DFT results

| Compound | Theory | Remark | Segregation energy of the defect from the Al3Sc lattice interior (negative = trapped at the boundary) [eV] |
|---|---|---|---|
| diffusion of the pair of substitutional Si and a vacancy on Al sites along the Σ5 (310)[001] symmetric tilt grain boundary in L12 Al3Sc | RPBE | not checked against measurements | -1.39 |